- ordered Cd0.25Hg0.5Zn0.25Te (I-4), +1.6% biaxial strain in the (001) plane: CAM-B3LYP calculated smallest valence-to-conduction band gap at the same k-point 2.830 eV
- TiCoNi2 (P4/mmm), +2% biaxial strain in the (001) plane, other dimensions held: DFT (PBEsol) orbital moment m_orb of the most strongly magnetic element 0.032 Bohr magnetons, strain energy Es 12.08 meV per atom, average in-plane normal stress (+ tensile, − compressive) 8.748 GPa
- UCo5Si3 (P4/mmm): PBEsol+SOC (remark: doubtful) density of states N(E) averaged over approximately EF ± 0.2 eV 1.814 states/eV per atom, largest local magnetic moment (spin contribution) 1.099 Bohr magnetons, highest atom-resolved orbital moment mL in absolute value 0.096 Bohr magnetons
- Y3Au2Ag3 (P-62m): DFT (r2SCAN) density of states N(E) averaged over approximately EF ± 0.2 eV 0.558 states/eV per atom
- SrRuTeO6 (P312): MACE-MPA-0+D3(BJ) (machine-learned potential) volume per atom 14.4 Å³ per atom
- La2C2P4ClF (Pm): hybrid DFT (HSE06) volume per atom 21.9 Å³ per atom
- C14H14B2N2O12Pt (P-1), at 1.5 GPa: r²SCAN+D3(BJ) (remark: without LO-TO splitting) highest Γ-point phonon frequency 3595 cm^-1
- ZrWMo2S8 (P-6m2): GFN1-xTB (tight binding) (remark: doubtful: it relaxed to a cell whose proportions differ from the given one's by over 8%) B0 56 GPa
- NiGa4 (P3121): BEEF-vdW (remark: doubtful: it includes the strain energy of another functional's geometry) formation energy -0.12 eV/atom
- In5GaP3Sb3 (P3m1), -1.2% uniaxial strain along [0001]: SG4 volume per atom 28.5 Å³ per atom
- RhCo3Ni2 (Amm2), +2.4% biaxial strain in the (001) plane, other dimensions held: DFT (PBEsol) calculated VBM–CBM gap 0.00 eV
- BaCu2S2 (I4/mmm), +5.4% shear strain between [001] and [100]: PBE0 calculated VBM–CBM gap 1.56 eV; vs measured: unstrained BaCu2S2 (α, Pnma): band gap 2.3 eV
- chalcopyrite CuAlS2, +2% biaxial strain in the (110) plane: DFT (r2SCAN) strong-absorption onset (α = 10 μm⁻¹) 3.288 eV, power reflection coefficient at 589 nm 21.06 %, n(589 nm) 2.696, extinction coefficient k at 589 nm 0.005, n(193 nm) 2.865, extinction coefficient k at 193 nm 1.047; vs measured: unstrained CuAlS2 (chalcopyrite, I-42d): refractive index 2.4
- rhombohedral BiFeO3: r²SCAN+rVV10 largest local magnetic moment (spin contribution) 3.950 Bohr magnetons; vs measured: ordered moment 3.7 μB (perovskite, for Fe, neutron diffraction)
- Cu2GaFeO4 (P-6m2), +1.5% shear strain between [1-100] and [0001]: hybrid DFT (HSE06) largest local magnetic moment (spin contribution) 4.172 Bohr magnetons, strain energy Es 0.203 meV per atom, tangential stress 0.389 GPa
- SrSbO3 (C2/m): DFT (PBEsol) electron effective mass m* 0.34 mₑ
- Au8Zn2Al (C2/m), -2% biaxial strain in the (100) plane: hybrid DFT (HSE06) calculated VBM–CBM gap 0.00 eV
- AuVTe2 (R-3m), at 15 GPa: SG4 (remark: doubtful) mean Fermi velocity ⟨vF⟩ 2.899 10⁵ m/s
- PbZrO3 (Amm2), -1.5% uniaxial strain along [001]: DFT (PBEsol) electron effective mass m* 0.33 mₑ
- C16H22Br6F2N2Si (P-1): SevenNet-l3i5+D3(BJ) (machine-learned potential) B0 11 GPa
- AgCu2O4 (Imma), -1.5% biaxial strain in the (010) plane, other dimensions held: DFT (r2SCAN) calculated VBM–CBM gap 0.00 eV
- Na4HgP2 (R-3m): DFT-LDA reciprocal of the direction-averaged inverse hole effective mass 0.651 mₑ
- Mo4Se3 (R-3m): rSCAN density of states N(E) averaged over approximately EF ± 0.2 eV 0.500 states/eV per atom
- K6Fe2O5 (Cm), +1.6% uniaxial strain along [001]: DFT (r2SCAN) volume per atom 20.0 Å³ per atom